Simulation summary

DFT-PBEsol predicts that cubic LuNiP (F-43m) has a formation energy per atom of -0.99 eV atom⁻¹. DFT-PBE gives rhombohedral BiFe<sub>2</sub>AlO<sub>6</sub> (R3) a formation energy per atom of -1.59 eV atom⁻¹. DFT-PBEsol predicts that cubic NiW<sub>2</sub> (Fm-3m) has a formation energy per atom of 0.81 eV atom⁻¹. DFT (LDA) predicts that monoclinic In<sub>3</sub>Ge<sub>2</sub> (C2/m) (remark: doubtful: it includes the strain energy of another functional's geometry) has a formation energy per atom of 0.16 eV atom⁻¹. PET-MAD-S 1.6 (machine-learned potential) predicts that rhombohedral Pb<sub>2</sub>Pd<sub>3</sub>Al (R-3m) has a formation energy per atom of -0.35 eV atom⁻¹. DFT-r2SCAN predicts that rhombohedral LiAgO (R3m) has a formation energy per atom of -0.89 eV atom⁻¹. PBE+U gives monoclinic K<sub>2</sub>CdCoF<sub>6</sub> (C2) a formation energy per atom of -2.67 eV atom⁻¹. DFT-PBE gives orthorhombic CoPtNiAl (Pmmm) (remark: doubtful: it includes the strain energy of another functional's geometry) a formation energy per atom of -0.43 eV atom⁻¹. DFT-PBE predicts that tetragonal InLiO (P4/mmm) (remark: doubtful: it includes the strain energy of another functional's geometry) has a formation energy per atom of -1.10 eV atom⁻¹. DFT-r2SCAN gives NaCuAs (P63/mmc) a formation energy per atom of -0.30 eV atom⁻¹. DFT-r2SCAN gives trigonal CaGeMoO<sub>6</sub> (P312) (remark: doubtful: it includes the strain energy of another functional's geometry) a formation energy per atom of -2.34 eV atom⁻¹. PBE+U gives hexagonal KV<sub>3</sub>F<sub>10</sub> (P6<sub>3</sub>mc) a formation energy per atom of -3.05 eV atom⁻¹. DFT-r2SCAN gives trigonal Al<sub>2</sub>NP (P3m1) a formation energy per atom of -0.81 eV atom⁻¹. DFT-PBEsol predicts that monoclinic ZrSn<sub>2</sub>PtSe<sub>8</sub> (C2/m) has a formation energy per atom of -0.55 eV atom⁻¹. PW91 gives hexagonal MgFeGe (P-62m) (remark: doubtful: it includes the strain energy of another functional's geometry) a formation energy per atom of -0.08 eV atom⁻¹. DFT (LDA) gives orthorhombic RuMoSi<sub>4</sub> (Cmme) (remark: doubtful: it includes the strain energy of another functional's geometry) a formation energy per atom of -0.46 eV atom⁻¹.